HSE gives the complex formed by an oxygen-for-nitrogen substitution and a zirconium-for-aluminum substitution in AlN (charge +1, spin 1/2, about Cs symmetry, nucleus: Al with 4 N at 1.88 to 1.90 Å, 3.28 Å from the atom with the most spin, mean of 2 alike) a ²⁷Al nuclear quadrupole coupling constant (NQCC) of -1.35 MHz, a nuclear quadrupole coupling asymmetry η of 0.88, a spin density integrated over the atom's Voronoi cell of 0.007 electrons, a N_p↑ − N_p↓ in the atom's PAW sphere of 0.001 electrons and a d contribution to the site's PAW-sphere spin magnetisation of 0.001 electrons.